Al on Zr's site next to Cl on O's site in monoclinic ZrO2 (P21/c) (charge -1, spin 1/2, on the O site with 3 Zr at a mean 2.09 Å, about C1 symmetry, nucleus: Zr with 7 O at 2.05 to 2.30 Å, 3.29 Å from the atom with the most spin) was studied in PBEsol on HSE06 geometries (remark: hardly checked against measurements for such a metal; the orbital term is left out, and may be large; the isotropic part lacks core polarization), where its ⁹¹Zr anisotropic hyperfine coupling constant b (A∥ = a + 2b) equals -1.51 MHz.